- titanium substituted for silicon at the (110) twin boundary in MnP-structured NiSi, 1.47 solute atoms/nm²: RPBE (remark: not checked against measurements) segregation energy from the same sort of site in bulk NiSi (negative if bound) at the most stable site -0.91 eV